Computed values

[r²SCAN] orthorhombic Al4Cu3Ag3La2 (Amm2), uniaxial strain ε = -0.8% along [010]: a-axis lattice constant = 8.673 Å, cell parameter along the b axis = 5.375 Å, cell parameter along the c axis = 9.517 Å, mass per unit volume = 6.738 g cm⁻³, mean NN distance = 2.701 Å, shortest center-to-vertex distance in the Ag coordination polyhedron = 2.654 Å
[PBE+D3(BJ)] monoclinic LuCsC2O6 (C2/c): calculated minimum vertical band gap = 4.598 eV
[PET-MAD-S 1.6 (machine-learned potential)] thortveitite (scandium disilicate), +3% (001) biaxial strain: energy relative to the unstrained structure = 14.74 meV per atom, direction-averaged in-plane stress σip (positive for tension) = 6.689 GPa
[GGA-PBE] monoclinic Zr5CN4 (C2/m), +3% (001) biaxial strain: cell volume per atom = 12.9 A^3/atom